DFT results

Ir3Ru3ZrHf2Sc3 (space group Imm2, orthorhombic) was studied in HSE06, where its formation energy per atom equals -1.11 eV per atom.